DFT results

A nanosheet of HfS6Zr2 (space group R-3, rhombohedral) (2L) was studied in rVV10, where its IP equals 6.56 eV.